Calculated properties

1. O4 Sc2 Zn1 [Fd-3m, No. 227]: DFT (PBE) hole mass (harmonic mean over directions) 0.950 m_e, shear modulus (Hill average) 73.94 GPa, Young's modulus (Hill average) 190.1 GPa, elastic constant C11 224.4 GPa, elastic constant C12 109.5 GPa
2. Mo3 Se1 Te7 W1 [P3m1, No. 156], (0001) biaxial strain, ε = +1.5%: rev-vdW-DF2 (remark: doubtful: the gap is so narrow that the bands may be inverted) hole mass (harmonic mean over directions) 1.103 m_e
3. CdZnSc4O8 [F-43m], +1.5% shear strain between [110] and [001]: DFT (r2SCAN) hole mass (harmonic mean over directions) 0.992 m_e, energy relative to the unstrained cell 0.723 meV/atom, shear stress 1.221 GPa
4. C4 Si1 Ti3 [P-43m, No. 215]: DFT (PBEsol) hole mass (harmonic mean over directions) 1.241 m_e